First-principles data

bare amorphous InGaZnO4, O atom (bonded to O, In and Zn of the surface) of adsorbed atomic O, coverage 0.86 per nm²; PBEsol ΔSCF on r2SCAN+rVV10 geometries (remark: not checked against measurements; one small patch, and a learned potential made the glass; a bond of the surface opens; less sure, as electrons probably drifted into a level that the hole pulls down); core-level O 1s binding-energy shift (relative to O bonded to 2 H in gaseous H2O): -1.86 eV
aqueous C2H4N3⁺, singlet, protonated at ring N ×2; ligand, in any protonation state: 1,2,3-triazole; B3LYP-D4/C-PCM with 12 explicit outer waters; mean number of hydrogen bonds donated to the outer waters: 2; mean number of hydrogen bonds accepted from the outer waters: 1
amorphous ternary oxide containing indium and zinc in a mole ratio of 1 to 3, Zn atom (bonded to 4 O; 3.51 Å from the defect) at an O vacancy (charge +2; the missing O was bonded to 2 In and 2 Zn; nearest metals In at 2.2 Å, Zn at 2.5 Å, Zn at 2.5 Å, In at 2.7 Å and In at 3.2 Å); HSE06 on r2SCAN geometries (remark: such values missed their lab check; a learned potential made the glass); quadrupole coupling C_Q of ⁶⁷Zn: 21.3 MHz
the gas-phase dissociative ionization e⁻ + Rh(allyl)(CO)2 → Rh(allyl)(CO)⁺ + CO + 2 e⁻; PBE0-D3(BJ)//ωB97X-D3(BJ) (remark: not checked against measurements); thermochemical threshold energy at 0 K: 9.40 eV
gas-phase dissociation iPrNH2 → iPr + NH2, parent molecule: isopropylamine; PBE0-D3(BJ)//ωB97X-D3(BJ) (remark: not checked against measurements); bond dissociation energy at 0 K: 3.45 eV
bare W(110) slab, reaction [C5H13O2Si]* + Mo(CO)6 → [C5H13O2Si]Mo(CO)5* + CO at a full inhibitor layer of trimethoxy(propyl)silane (bound by Si(nPr)(OMe)3 → SiC5H13O2* + CH2O* + ½ H2; 2.0 per nm²), 1.48 nm² supercell, gas pressure 10 Pa; transition-state theory on rev-vdW-DF2//r2SCAN+rVV10 (remark: not checked against measurements; an unconfirmed saddle; with estimated vibrations); log10 of the rate constant of the reaction from the adsorbed state in s⁻¹ (250 °C): -5.8
Pt3Al [I4/mcm], r2SCAN structure; r2SCAN with spin–orbit coupling (remark: the lattice has imaginary phonons at 295 K in one or more functionals); product ρλ of resistivity and mean free path (constant mean free path, along a): 12.5 ×10⁻¹⁶ Ω m²; product ρλ of resistivity and mean free path (constant mean free path, along c): 16.0 ×10⁻¹⁶ Ω m²; product ρλ of resistivity and mean free path (constant mean free path, from the conductivity's mean over directions): 13.5 ×10⁻¹⁶ Ω m²
dissociative ionization of gas-phase C₂H₅I by electron impact to give CH₃CHI⁺ + H + 2e⁻, parent molecule: iodoethane; ωB97M-V//ωB97X-D3(BJ); thermochemical threshold energy at 0 K: 11.78 eV
gas-phase EI fragmentation pathway NbF₃ + e⁻ → NbF₂ + F⁺ + 2e⁻; r2SCAN-D4//ωB97X-D3(BJ) (remark: not checked against measurements; a ground state's spin is unsure); thermochemical threshold energy at 0 K: 23.27 eV
cation–anion codoped Pca2₁ HfO₂ (Al on 12.5% of cation sites, F on 6.25% of anion sites), fully relaxed, one Hf₂₈Al₄O₆₀F₄ SQS, uniform switching through the tetragonal P4_2/nmc structure; HSE06 on r2SCAN+rVV10 geometries (remark: not checked against measurements; a more distorted form of the stress-free polar phase is lower; the tetragonal structure is distorted); switching barrier: 42.8 meV per formula unit
one Hf atom on free-standing pristine monolayer 1T-PtSe2; r2SCAN+rVV10 (remark: this method missed its lab check); binding energy (at its deepest site, against the free atom, positive if bound): 7.87 eV; energy relative to bulk Hf (at its deepest site): -1.18 eV
subsurface interstitial B under the Al-terminated θ-CuAl2(001) surface, 1.4 B atoms/nm², most stable site up to 2.15 Å deep; RPBE on rescaled rev-vdW-DF2 geometries (remark: the same calculation in rev-vdW-DF2 missed its lab check on pure metals); absorption energy (B taken from gaseous BH3 minus 3/2 H2, negative if exothermic): 0.53 eV; energy relative to B on the surface: 0.49 eV